{"compound": "RuCoPtSi6", "space_group": "P-3m1, #164", "system": "33% unlike-species pairs, P-3m1 ordering", "method": "revPBE", "remark": "doubtful: it includes the strain energy of another functional's geometry", "energy relative to the ordered P3m1 structure [meV/atom]": 0.846}
{"compound": "TaNbVN3", "space_group": "P-6m2", "system": "P-6m2 order with 14% unlike pairs", "method": "LAK", "remark": "doubtful: it includes the strain energy of another functional's geometry", "energy relative to the ordered P3m1 structure [meV/atom]": -0.362}
{"compound": "In2AsSb", "space_group": "Pmn21", "method": "DFT-PBE", "energy relative to the ordered P3m1 structure [meV/atom]": -6.516}
{"compound": "Au3In4Sn2", "space_group": "P-3m1, #164", "system": "33% unlike-species pairs, P-3m1 ordering", "method": "DFT-PBE", "remark": "doubtful: it includes the strain energy of another functional's geometry", "energy relative to the ordered P3m1 structure [meV/atom]": 4.130}
{"compound": "ordered WS0.5Se1.5", "space_group": "P-6m2, #187", "system": "20% unlike-species pairs, P-6m2 ordering", "method": "PBE+D3(BJ)", "energy relative to the ordered P3m1 structure [meV/atom]": 0.989}
{"compound": "ordered Ta0.5Nb0.5C", "space_group": "R-3m, #166", "method": "PET-MAD-S 1.6 (machine-learned potential)", "energy relative to the ordered P3m1 structure [meV/atom]": -3.482}
{"compound": "ZrMoN2", "space_group": "P-3m1, #164", "system": "25% unlike-species pairs, P-3m1 ordering", "method": "MS2", "remark": "doubtful: it includes the strain energy of another functional's geometry", "energy relative to the ordered P3m1 structure [meV/atom]": -15.21}
{"compound": "CrTiNbN3", "space_group": "P-3m1, #164", "system": "33% unlike-species pairs, P-3m1 ordering", "method": "DFT-PBE", "remark": "doubtful: it includes the strain energy of another functional's geometry", "energy relative to the ordered P3m1 structure [meV/atom]": -0.894}
{"compound": "Ge2InSbTe5", "space_group": "P-3m1", "system": "P-3m1 order with 0% unlike pairs", "method": "DFT-PBEsol", "remark": "doubtful: it includes the strain energy of another functional's geometry", "energy relative to the ordered P3m1 structure [meV/atom]": -10.18}
{"compound": "NaAgCl2", "space_group": "R-3m, #166", "method": "DFT (LDA)", "remark": "doubtful: it includes the strain energy of another functional's geometry", "energy relative to the ordered P3m1 structure [meV/atom]": 1.966}
{"compound": "ordered InSe0.75S0.25", "space_group": "P-6m2, #187", "method": "PBEsol+D3(BJ)", "remark": "doubtful: it includes the strain energy of another functional's geometry", "energy relative to the ordered P3m1 structure [meV/atom]": 0.134}
{"compound": "ordered WS1.5Se0.5", "space_group": "P-3m1, #164", "system": "5% unlike-species pairs, P-3m1 ordering", "method": "PET-MAD-S 1.6 (machine-learned potential)", "remark": "doubtful: it includes the strain energy of another functional's geometry", "energy relative to the ordered P3m1 structure [meV/atom]": 1.232}